With r2SCAN+rVV10, we obtain for Au₂Ba₅N₂ in C2/m, No. 12 a density of electronic states at εF of 0.28 per eV per atom.
With r2SCAN+rVV10, we obtain for InTlNa₂Se₄ in I4̄, No. 82 an electron effective mass in the ab plane of 0.27 mₑ and an electron effective mass along the c axis of 0.26 mₑ.
Calculations on Mn3CuAl4 in Pmmm with DFT-r2SCAN yield a normalized volume derivative of the magnetic moment, (V/M)(dM/dV) of 1.25 and a hydrostatic bulk modulus of 98.0 GPa.
Calculations on YMg2Al5 in I4/mmm with DFT-r2SCAN yield an optical dielectric constant (real part, 633 nm) of -9.3 and an imaginary permittivity ε″ at 633 nm of 32.
With r2SCAN+rVV10 shifted to the HSE06 gap, we obtain for CsBSe₃ in P2₁/c, No. 14 an index of refraction along a at a wavelength of 589 nm of 2.14, an index of refraction for b-polarized light (589 nm) of 2.24 and an index of refraction at 589 nm for light polarized perpendicular to the ab-plane of 2.62.
With r2SCAN+rVV10, we obtain for AgTlLiBr₃ in P2₁/m, No. 11 an electron effective mass m* of 0.73 mₑ.
Calculations on InPS4 in P21/c with r2SCAN + spin-orbit coupling yield a SOC-induced valence-band spin splitting of 0.00 meV, a linear spin-splitting coefficient for holes of 0.00 eV Å, a spin-splitting energy ΔE (CB) of 0.00 meV and a conduction-band spin-splitting coefficient α of 0.00 eV Å.
With r2SCAN+rVV10, we obtain for C₁₆H₂₆Cl₄N₂O₈Pt in P1̄, No. 2 an electron effective mass m* of 5.00 mₑ.
With DFT-r2SCAN, we obtain for Sn₆Fe₆Mg in P6/mmm, No. 191 a N(EF) with SOC of 0.21 per eV per atom.
With DFT-r2SCAN, we obtain for Cu₄NaS₄ in P3̄m1, No. 164 an absorption cross section per unit volume of a small sphere in water from 400 to 700 nm of 6.6 μm²/μm³ and an absorption cross section per unit volume of a small sphere in water from 700 to 1350 nm of 19 μm²/μm³.
With DFT-r2SCAN, we obtain for CaZn6Si2 in P4/mmm an absorption cross section per unit volume of a small sphere in water from 400 to 700 nm of 9.8 μm²/μm³ and an absorption cross section per unit volume of a small sphere in water from 700 to 1350 nm of 4.3 μm²/μm³.
Calculations on BiPtSe in P213 with DFT-r2SCAN yield an absorption cross section per unit volume of a small sphere in water from 400 to 700 nm of 13 μm²/μm³ and an absorption cross section per unit volume of a small sphere in water from 700 to 1350 nm of 6.1 μm²/μm³.